Calculated properties

O_i in amorphous InGaZnO<sub>4</sub> with a low mass density of 5.24 g/cm³ (electron chemical potential at the CBM, ½O<sub>2</sub> as the reservoir) was studied in HSE06 (relaxed in HSE06) (remark: a learned potential made the glass; not checked against measurements, and a related check on crystals missed), where its standard deviation of the formation energy over sites, charge state 0 equals 0.19 eV, its standard deviation of the formation energy over sites, charge state -1 equals 0.32 eV and its standard deviation of the formation energy over sites, charge state -2 equals 0.44 eV.